Formula	Space group	Functional	Result
In<sub>2</sub>B<sub>3</sub>As<sub>2</sub>Sb<sub>3</sub>	#44	r²SCAN+rVV10	calculated electronic band gap 0.0 eV
ordered Zr<sub>0.5</sub>Ti<sub>0.5</sub>Ta<sub>5</sub>	#12	EAM (force field)	VRH shear modulus G 63.78 GPa; aggregate Young's modulus Y (VRH) 170.8 GPa; largest normal-mode wavenumber at the simulation cell's Brillouin-zone center 227.9 cm^-1; mixing energy relative to TiTa<sub>5</sub> and ZrTa<sub>5</sub> in the Cmmm structure -4.369 meV atom⁻¹; VRH Poisson's ratio 0.339; longitudinal sound velocity v<sub>l</sub> (polycrystalline) 4.218 km s⁻¹